Calculated properties

PbFCl-type HoSF
functional: r2SCAN meta-GGA
strain at the best match to Si(001) that keeps its symmetry: 2.7 %
smallest cell that fits Si(001) within 2%: 237 Å²
strain at the best simple match to Si(001): 2.7 %

KBa$_2$SbO (P4/mmm)
functional: r2SCAN+rVV10
strain at the best match to Si(001) that keeps its symmetry: 1.1 %
smallest cell that fits Si(001) within 2%: 30 Å²
strain at the best simple match to Si(001): 1.1 %

BaLa2ZnO5 (I4/mcm)
functional: r2SCAN meta-GGA
strain at the best match to Si(001) that keeps its symmetry: 11.5 %
smallest cell that fits Si(001) within 2%: 148 Å²
strain at the best simple match to Si(001) that keeps its symmetry: 11.5 %
strain at the best simple match to Si(001): 11.5 %

Ba2AlF7 (P4/nmm)
functional: r2SCAN meta-GGA
strain at the best match to Si(001) that keeps its symmetry: 0.1 %
smallest cell that fits Si(001) within 2%: 30 Å²
strain at the best simple match to Si(001) that keeps its symmetry: 0.1 %
strain at the best simple match to Si(001): 0.1 %

Heusler Co$_2$MnSb
functional: r2SCAN meta-GGA
strain at the best match to Si(001) that keeps its symmetry: 8.9 %
smallest cell that fits Si(001) within 2%: 74 Å²
strain at the best simple match to Si(001) that keeps its symmetry: 8.9 %
strain at the best simple match to Si(001): 8.9 %

BaYMgO$_2$(BO$_3$) (P4bm)
functional: r2SCAN meta-GGA
strain at the best match to Si(001) that keeps its symmetry: 1.8 %
smallest cell that fits Si(001) within 2%: 30 Å²
strain at the best simple match to Si(001) that keeps its symmetry: 1.8 %
strain at the best simple match to Si(001): 1.8 %